Q: What does r2SCAN give for HfTi2NiPd3As4 in Pm, #6?
A: The E_form is -0.78 eV per atom.

Q: What does r2SCAN give for TaGa2Al in I-4m2, #119?
A: The real part of the dielectric function at 633 nm is 24 and the imaginary part of the dielectric constant at a wavelength of 633 nm is 25.

Task: estimate the r2SCAN result for ScAuGe in P-62m.
Answer: L* 76, a* (CIELAB colour) 0.00, CIELAB b* -1 and C* (CIELAB color) 1

Q: What does r2SCAN+U give for Na2TiCl4 in Pbam, #55?
A: The valence-band separation Ev1 − Ev2 within the VBM spin channel is 0.00 eV.

Task: estimate the r2SCAN+rVV10 result for C12H12CdN4O5S in P-1, #2.
Answer: main component Vzz of the EFG tensor at Cd -5.12 ×10²¹ V/m², Cd-site field-gradient asymmetry parameter 0.59, main component Vzz of the EFG tensor at S 15.5 ×10²¹ V/m², S-site field-gradient asymmetry parameter 0.47, S quadrupolar coupling magnitude 26.0 MHz and highest S NQR frequency 13.5 MHz

Task: estimate the r2SCAN result for Hf2Ni21B6 in Fm-3m.
Answer: C11 366 GPa, C12 186 GPa and C44 96.2 GPa

Q: What does r2SCAN+rVV10 give for CaY2Se4 in Cmcm?
A: The average electron effective mass is 0.56 m_0.

Q: What does r2SCAN+rVV10 give for C18H14FNO3S in P-1?
A: The E_form is -0.17 eV per atom.

Q: What does r2SCAN give for La3Rh2PdIn3 in P-62m, #189?
A: The product of resistivity and electron mean free path along the least favourable axis is 34.7 ×10⁻¹⁶ Ω m².

Task: estimate the r2SCAN+rVV10 result for C14H16FeN2O6 in P21/c, #14.
Answer: average iron spin moment with its induced spin polarisation included 4 Bohr magnetons

Task: estimate the r2SCAN result for SrMgZnGa2 in I-4m2, #119.
Answer: L* 80, a* (CIELAB colour) -7, CIELAB b* 2 and C* (CIELAB color) 7

Q: What does r2SCAN+rVV10 give for LaICl2 in P21/m, #11?
A: The energy separation between the two highest valence bands is 0.13 eV.

Task: estimate the r2SCAN result for Rh3S8 in R-3, #148.
Answer: C15 0.1 GPa

Q: What does r2SCAN+rVV10 give for HgThCl6 in R-3, #148?
A: The dNN(Hg–Cl) is 2.67 Å and the dNN(Th–Cl) is 2.69 Å.

Q: What does r2SCAN give for Pr3Ni4Ge4 in Immm, #71?
A: The width of the photon-energy range with hyperbolic dispersion is 0.00 eV and the mean imaginary part of the interband dielectric function from 800 to 2500 nm is 40.

Q: What does r2SCAN+rVV10 give for C12H20N10O6Zn in P-1?
A: The electron effective mass mn* (density of states) is 13 m_0, the effective density of states in the conduction band at 300 K is 1.2e+21 per cm³, the ΔE to next CB is 0.09 eV, the hole effective mass is 17 m_0, the m*_DOS,h is 12 m_0 and the effective valence band density of states (300 K) is 1.1e+21 per cm³.

Q: What does r2SCAN give for C20H12FeN8Pt in P-1, #2?
A: The electronic band gap at the r2SCAN level without SOC is 1.65 eV.

Q: What does r2SCAN give for Zr5Ru4Al in P4/mmm?
A: The cell volume per atom is 17.7 Å3/atom.

Q: What does r2SCAN + spin-orbit coupling give for HgI3 in C2, #5?
A: The spin-orbit-induced spin splitting in the valence band is 7 meV, the valence-band spin-splitting coefficient α is 0.14 eV Å and the conduction-band spin splitting is 140 meV.

Q: What does r2SCAN give for Mg4AlB10 in P6/mmm, #191?
A: The main component Vzz of the EFG tensor at Al is 0.15 ×10²¹ V/m², the Al-site field-gradient asymmetry parameter is 0.00, the Al quadrupolar coupling magnitude is 0.530 MHz and the highest Al NQR frequency is 0.159 MHz.

Task: estimate the r2SCAN result for V2CrSi in P42/mmc, #131.
Answer: g(EF) 0.52 per eV per atom

Q: What does r2SCAN give for ScTi2In4 in I4/mmm, #139?
A: The plasma energy ħω_p is 2.58 eV, the rms Fermi velocity ⟨v_F²⟩^(1/2) is 3.13 ×10⁵ m/s, the ρ0 × λ is 24.5 ×10⁻¹⁶ Ω m², the lowest Drude plasma frequency is 2.53 eV, the maximum plasma frequency is 2.67 eV and the electrical resistivity times electron mean free path (ρ·λ) for transport along the best axis is 23.9 ×10⁻¹⁶ Ω m².

Task: estimate the r2SCAN+U+rVV10 result for Tl5Mn3Cl12 in P-62m.
Answer: site-projected magnetic moment of Mn 4.44 Bohr magnetons

Task: estimate the r2SCAN result for Zr3NiIrAuAl3 in P-6, #174 (remark: metallic, and in good metals electrons carry most of the heat).
Answer: bulk/shear modulus ratio 2.01, longitudinal sound velocity 5.47 km/s, S-wave velocity VS 2.99 km/s, mean acoustic wave velocity 3.34 km/s, Debye temperature 384 K and glass limit of κ_lat 0.95 W/(m·K)